When rock salt TiN (Fm$\bar{3}$m) is calculated with HSEsol, the average DOS within approximately ±0.2 eV of the Fermi level is 0.327 states/eV per atom and the average electron speed at the Fermi level is 9.143 10⁵ m/s. When ordered Mg$_{0.6}$Zn$_{0.2}$Cd$_{0.2}$ (Imm2) (pressurized to 1 GPa) is calculated with LAK, the average DOS within approximately ±0.2 eV of the Fermi level is 0.267 states/eV per atom.